First-principles data

According to r²SCAN+rVV10, a surface Ge atom (bonded to H and 2 Ge, and to Cl of the adsorbate; 1.6 Å below the adsorbate-free surface's top heavy atom) beside reacted Cl2 (split into Cl (on Ge) and Cl (on Si)) on Si0.5Ge0.5(100), with OH on each dimer's Si and H on its Ge, on alternate sides of the row (coverage 0.82 per nm²) (remark: one random arrangement of the alloy; other products may be lower) has a Ge–H bond length of 1.55 angstrom, a d_min(Ge–Ge) of 2.42 angstrom, a maximum Ge–Ge bond length of 2.44 angstrom and a Ge–Cl(ads) bond length of 2.22 angstrom.